Computed values

When the reaction Pt(MeCp)(CH3)3(g) + 13 O2(g) → Pt(s) + 9 CO2(g) + 8 H2O(g) is calculated with ωB97M-V with measured sublimation enthalpies (remark: this method missed its lab check), the reaction enthalpy at 298 K is -57.76 eV.

When the reaction Mo(N(CH3)2)4(g) + 16 H2O(g) → Mo(s) + 8 CO2(g) + 28 H2(g) + 2 N2(g) is calculated with ωB97M-V with measured sublimation enthalpies (remark: this method missed its lab check), the reaction enthalpy at 298 K is 6.95 eV.